{"formula": "Al2O3", "sg": "R-3c", "case": "slip by 1/3[2-1-10] on (01-12), between atomic planes 1.35 Å apart", "xc": "LDA on r²SCAN geometries", "remark": "not checked against measurements; a relaxation didn't converge; the crystal came apart on this path, so it's no barrier to slip", "γus (normal relaxation only) [mJ/m²]": 4798}